Computed values

With r²SCAN+D4, we obtain for ZnSrO2 [R-3m, no. 166] a harmonic average of the effective mass of holes over crystal directions of 1.389 m_e.

Calculations on Zn2BeMgO4 [I-42m, no. 121] with MS0 yield a harmonic average of the effective mass of holes over crystal directions of 0.919 m_e.

With LDA, we obtain for TlKRb2Cl4 [P2/m, no. 10] (remark: doubtful) a harmonic average of the effective mass of holes over crystal directions of 1.397 m_e.

Calculations on BiAgLi2I6 [R3, no. 146] with r²SCAN yield a harmonic average of the effective mass of holes over crystal directions of 1.835 m_e.